[r2SCAN+rVV10] monoclinic LaTiAs₂ (C2/m): formation energy = -1.36 eV/atom